DFT results

At the r2SCAN meta-GGA level, MgSc2ZrN4 (P4/mmm) shows an elastic shear modulus of 149 GPa and a Young's modulus of 361 GPa.

According to r2SCAN meta-GGA, Y4ZrIr2 (C2/c) has an E_form of -0.68 eV per atom.

According to r2SCAN with the coupling to phonons, HfTiPt₆ (P6₃/mmc, No. 194) has a γ (r2SCAN) of 2.09 mJ/(mol K²).

At the Boltzmann equation in r2SCAN, with Na's mass set to 4 level, NaTmO₂ (R3̄m, No. 166) (temperature: 300, mass of: Na, mass: 4.0) shows an off-diagonal share of the phonon thermal conductivity at 300 K from r2SCAN Boltzmann transport with one atomic species assigned a different mass of 1.19 %, a four-phonon contribution to the total scattering rate of heat-carrying phonons at 300 K with one element's mass modified (BTE, r2SCAN) of 7.5 %, a Λ50 at 300 K (phonon BTE, r2SCAN, mass of one element changed) of 50.0 nm, a BTE-calculated LTC along the a axis at 300 K using r2SCAN with one element assigned a different mass of 22.76 W/(m K), a r2SCAN lattice thermal conductivity κ_lat in the b direction at 300 K from the Boltzmann transport equation with one element's mass altered of 22.76 W/(m K) and a c-axis lattice thermal conductivity at 300 K from the Boltzmann transport equation in r2SCAN with the atomic mass of one element altered of 5.05 W/(m K).

At the HSE06 hybrid DFT level, NaAgSb₂ (Pna2₁, No. 33) shows a theoretical electronic band gap of 0.87 eV.

At the r2SCAN meta-GGA level, rock-salt CdS (Fm-3m) shows a decomposition energy (negative if stable) of 80 meV per atom.

According to HSE06 hybrid DFT, Be₄GeO₆ (P3, No. 143) has an E_form of -2.46 eV per atom.

According to r2SCAN meta-GGA, KCaI₃ (R3c, No. 161) has an elastic shear modulus of 7 GPa and a Young's modulus of 18 GPa.